Simulation summary

Task: estimate the DFT (r2SCAN) result for WTa₂(001) (space group I4/mmm, No. 139) (9.8 Å film).
Answer: DOS within ~0.2 eV of E_F 0.636 states/eV per atom

Task: estimate the DFT (PBEsol) result for WVGe₄(110) (space group C2/m, No. 12) (6.1 Å film).
Answer: DOS within ~0.2 eV of E_F 0.563 states/eV per atom

Task: estimate the DFT (PBEsol) result for AlZn₅Ag₄ (space group P4/mmm, No. 123).
Answer: DOS within ~0.2 eV of E_F 0.277 states/eV per atom

Q: What does r2SCAN+SOC give for RuTa₂Sc(010) (space group Immm, No. 71) (4.5 Å film)?
A: The DOS within ~0.2 eV of E_F is 1.160 states/eV per atom.

Q: What does r2SCAN+SOC give for MoW₂Ta(010) (space group Immm, No. 71) (6.7 Å film)?
A: The DOS within ~0.2 eV of E_F is 0.893 states/eV per atom.

Task: estimate the DFT (PBEsol) result for Fe₂V₃(110) (space group P4/mmm, No. 123) (4.1 Å film).
Answer: DOS within ~0.2 eV of E_F 1.285 states/eV per atom and maximum local spin moment 0.000 Bohr magnetons

Task: estimate the HSEsol result for the (010) surface of Sr3Al2Si2 (space group Immm) (11.9 Å film).
Answer: DOS within ~0.2 eV of E_F 0.335 states/eV per atom

Task: estimate the DFT (LDA) result for Rh₈V(100) (space group I4/mmm, No. 139) (8.0 Å film).
Answer: DOS within ~0.2 eV of E_F 1.231 states/eV per atom